Calculated properties

We ran HSE06 on Ni incorporated on the Li sublattice (NiLi) (next to 4 Li and 4 Si) in cubic Li2 Mg1 Si1 [F-43m, #216] (1 of 32 replaced) and found that its calculated occupied-unoccupied gap is 0.000 eV.
When LaRhP [P63/mmc] is calculated with PBEsol, the E_f is -1.26 eV/atom.
When a (010)-oriented orthorhombic Ag1 Pd8 Zn2 surface [Immm, #71] (10.3 Å thick film) is calculated with HSE06, the mean density of states in a window of roughly ±0.2 eV centred on EF is 0.567 states/eV per atom.
We ran MS0 on a (110)-oriented tetragonal Au8 Sb1 surface [I4/mmm, #139] (12.6 Å thick film) and found that its work function φ is 5.07 eV.
We ran r2SCAN on a (110)-oriented tetragonal Au1 Nb1 Zr2 surface [P4/mmm, #123] (4.8 Å thick film) and found that its work function φ is 3.96 eV.
We ran LDA on KIrTeSe [C2/m] (remark: doubtful) and found that its CBM effective mass is 0.26 mₑ.
We ran r2SCAN on trigonal Au6 Cu1 In1 Sn8 [P-3m1, #164] and found that its a-axis lattice constant is 4.273 angstrom and its lattice parameter c is 23.83 angstrom.
We ran PBEsol on a neutral In vacancy (site 1 of 2) in In2GaN3 [R3] (24-atom cell) and found that its net spin magnetic moment per cell is 2.918 μB and its maximum site-projected spin moment is 0.542 μB.
We ran r2SCAN on the (100) surface of CdSnZn2Te4 [I-4] (9.8 Å film) and found that its ionization energy is 5.27 eV.
When monoclinic Co1 Ge1 Sc2 Si1 [C2/m, #12] is calculated with r2SCAN+rVV10, the E_f is -0.86 eV/atom.
We ran HSE06 on Sb incorporated on the Te sublattice (SbTe) (next to 2 Ba and 2 La) in orthorhombic Ba1 La2 Te4 [Cmcm, #63] (1 of 16 replaced) and found that its calculated largest eigenvalue gap in the neighborhood of the Fermi level is 0.854 eV, its calculated occupied-unoccupied gap is 0.854 eV, its net spin magnetic moment per cell is 1 μB and its maximum site-projected spin moment is 0.505 μB.
When Hg incorporated on the Al sublattice (HgAl) in tetragonal Al1 Ga1 S4 Sr1 [P4/nbm, #125] (1 of 4 replaced) is calculated with LDA (remark: doubtful), the net spin magnetic moment per cell is 0.000 μB and the maximum site-projected spin moment is 0.000 μB.
We ran MACE-MPA-0 (machine-learned potential) on Fe incorporated on the Co sublattice (FeCo) in tetragonal Al5 Co1 Nb1 [P4/mmm, #123] (1 of 4 replaced) and found that its energy of substitution is 0.32 eV.
When monoclinic Ag1 Cd2 Cu3 Ge2 S4 Se4 [C2, #5] is calculated with HSE06, the E_f is -0.47 eV/atom.
We ran DD-RSH-CAM on trigonal Ba1 Ca2 Mg1 O8 Si2 [P-3, #147] and found that its calculated largest eigenvalue gap in the neighborhood of the Fermi level is 8.916 eV and its calculated occupied-unoccupied gap is 8.916 eV.
When triclinic C1 Hf4 N2 [P1, #1] is calculated with HSE06 (remark: doubtful: it includes the strain energy of another functional's geometry), the E_f is -1.33 eV/atom.